{"formula": "Ba2BiSbO6", "sg": "C2/m", "xc": "PBEsol", "calculated bandgap [eV]": 1.8}
{"formula": "Nb5W", "sg": "C2/m", "xc": "r2SCAN", "electronic density of states near the Fermi level (within about 0.4 eV) [states/eV per atom]": 1.173, "largest normal-mode wavenumber at the simulation cell's Brillouin-zone center [cm⁻¹]": 216.2}